At the SCAN level, LiNbN2 (R-3m) (type: chalcopyrite) shows a relative energy of the chalcopyrite form of 46 meV per atom.
At the r2SCAN meta-GGA level, MgSnN₂ (R3̄m) shows a relative energy of the chalcopyrite form of -44 meV per atom.